First-principles data

Crystal, Symmetry, Case, Theory, Remark, Result
Y₄Ge₇, P2₁, "neutral Ge vacancy defect (site 4 of 4), supercell of 44 atoms", r²SCAN, -, calculated gap between filled and empty levels 0.000 eV
Ga₇PAs₅Sb, P1, "Ga-site Pb (site 3 of 7), site fraction 1/14", AM05, -, calculated gap between filled and empty levels 0.000 eV
6H-ZnS, -, "Zn-site Pt (site 1 of 3), Pt doping level: 16.7%", HSE06, "doubtful: the run may have ended in a false, metastable or unconverged electronic or spin state", calculated gap between filled and empty levels 0.000 eV
ZrSn₄S₂Se₈, P3m1, "neutral Sn vacancy defect (site 3 of 4), supercell of 45 atoms", SCAN+rVV10, doubtful: the result may owe much to the strain of another method's geometry, calculated gap between filled and empty levels 0.000 eV
CdSnPSb, I212121, "Bi substituting for Sn, 1 in 8", TM, -, calculated gap between filled and empty levels 0.000 eV
ordered Sn₀.₂₅Ge₀.₇₅Te, Pm, "neutral Sn antisite on the Te site (site 4 of 4), supercell of 32 atoms", SCAN+rVV10, -, calculated gap between filled and empty levels 0.000 eV
In₃Al₃P₅Sb, Pm, "In-site Cd (next to 3 P and 1 Sb), site fraction 1/6", mBJ, -, calculated gap between filled and empty levels 0.000 eV
V₂O₅, P2₁/c, "O-site N (site 3 of 3), N doping level: 5%", r2SCAN0, -, calculated gap between filled and empty levels 3.460 eV; net spin moment of the cell 1 μB; largest spin moment on one atom 0.693 μB
stannite Ag₂ZnSnS₄, -, "Sn-site Ru, site fraction 1/4", r²SCAN, -, calculated gap between filled and empty levels 0.046 eV
ordered CdSnP₀.₅Sb₁.₅, C2, "neutral Sn vacancy defect, supercell of 32 atoms", rev-vdW-DF2, -, calculated gap between filled and empty levels 0.033 eV
Ga2Al2AsSb3, Cm, "neutral Ga-on-Sb antisite (site 6 of 6), 48-atom cell", r²SCAN, -, calculated gap between filled and empty levels 0.000 eV
Ta₃Zn₂N, P4₁32, -, r2SCAN+SOC, -, calculated gap between filled and empty levels 0.000 eV
In5GaN6, Cm, -, LDA, -, calculated gap between filled and empty levels 0.040 eV
β-MgMoO₄, C2/m, "O-site Ge (site 2 of 5), site fraction 1/32", LDA, -, calculated gap between filled and empty levels 0.243 eV
Cu2HgSnTe4, I-42m, "P substituting for Te, 1 in 16", GGA-PBEsol, -, calculated gap between filled and empty levels 0.000 eV
chalcopyrite CuGaTe₂, -, "Cu-site Mn, site fraction 1/8", GGA-PBEsol, -, calculated gap between filled and empty levels 0.000 eV
ordered In₀.₅Ga₀.₅As₀.₂₅Sb₀.₇₅, Pm, "Sb-site Te (site 3 of 3), site fraction 1/12", HSE06, -, calculated gap between filled and empty levels 0.000 eV
Cs₂CoSiO₄, Cmc2₁, "Si-site B, site fraction 1/4", HSE06, -, calculated gap between filled and empty levels 1.625 eV; net spin moment of the cell 13 μB; largest spin moment on one atom 2.974 μB
SrCu₂B₂O₆, I4/mcm, -, HSE06, not the ground state, calculated gap between filled and empty levels 3.360 eV; largest spin moment on one atom 0.708 μB
2H-WSe2, P63/mmc, "Rh substituting for W, 1 in 8", LDA, -, calculated gap between filled and empty levels 0.000 eV
ordered CuIn₀.₅Ga₀.₅O₂, Imm2, "In-site Sn, site fraction 1/4", GGA-PBEsol, -, calculated gap between filled and empty levels 0.000 eV
ordered GaAs₀.₂₅Sb₀.₇₅, I4̄2m, "As-site Sn, site fraction 1/4", MS-PBEl, -, calculated gap between filled and empty levels 0.000 eV
KAsS3, P21, "neutral As vacancy, 30-atom cell", HSE06, -, calculated gap between filled and empty levels 0.819 eV; net spin moment of the cell 1 μB; largest spin moment on one atom 0.292 μB
InGa₅PAs₅, P2, "As-site O (site 3 of 3), site fraction 1/10", r²SCAN, -, calculated gap between filled and empty levels 0.000 eV